Computed values

| Compound | Symmetry | Theory | Remark | Result |
|---|---|---|---|---|
| Rb2Hg2PdBr4Cl4 | C2/m | r2SCAN+rVV10 | - | mean atomic volume 28.7 Å3/atom |
| SrY3Rh8 | R3m | r2SCAN meta-GGA | - | calculated energy gap 0.00 eV |
| FeCo2GaN | P4/mmm | r2SCAN meta-GGA | - | electric field gradient (EFG) Vzz at gallium nuclei 1.20 ×10²¹ V/m²; EFG asymmetry (Ga) 0.00; absolute value of eQV_zz/h at the gallium nucleus 4.94 MHz; highest-frequency Ga NQR line 2.47 MHz; electric field gradient (EFG) Vzz at nitrogen nuclei 0.14 ×10²¹ V/m²; EFG asymmetry (N) 0.00 |
| RaTc2P2 | I4/mmm | r2SCAN meta-GGA | - | volume magnetization μ0M 0.073 T; spin polarization ratio at the Fermi level -14 % |
| AuSn | P21/m | r2SCAN meta-GGA | - | CIELAB lightness 91; colour parameter a* 0.00; CIE b* 3; colour coordinate C* (CIELAB) 3 |
| Na3PdRh3O8 | R-3m | r2SCAN meta-GGA | - | Bader partial charge averaged over Na sites 0.88 e; Bader partial charge averaged over Pd sites 1.35 e; Bader partial charge averaged over Rh sites 1.34 e; Bader partial charge averaged over O sites -1.00 e |
| NaNpGeO5 | C2/c | r2SCAN meta-GGA | - | magnitude of the spin contribution to the neptunium magnetic moment in the presence of SOC 1.69 μB |
| Na2MnBr2Cl2 | Cmmm | HSE06 hybrid DFT | - | largest absolute integrated magnetization in any Mn atomic sphere 4.51 μB |
| BiPtSe | P3m1 | r2SCAN meta-GGA | - | partial DOS of Bi 6s states at EF per eV and Bi atom 0.032; partial DOS of Bi 6p states at EF per eV and Bi atom 0.39; partial DOS of Pt 5d states at EF per eV and Pt atom 0.28; partial DOS of Se 4p states at EF per eV and Se atom 0.69 |
| Y2Ni3PtGe4 | P-4m2 | r2SCAN meta-GGA | - | average Bader volume of Y 15.0 Å3; average Bader volume of Ni 14.3 Å3; average Bader volume of Pt 21.9 Å3; average Bader volume of Ge 17.0 Å3 |
| MnFePt6 | P4/mmm | r2SCAN meta-GGA | metallic, and in good metals electrons carry most of the heat | B/G 2.54; longitudinal speed of sound 4.49 km/s; shear wave velocity 2.28 km/s; mean acoustic wave velocity 2.56 km/s; Debye temperature θD 310 K; lower limit of lattice thermal conductivity 0.83 W/m·K |
| SrPd8Zn4 | I4/mmm | r2SCAN meta-GGA | - | ρλ figure of merit along the worst transport axis 17.2 ×10⁻¹⁶ Ω m² |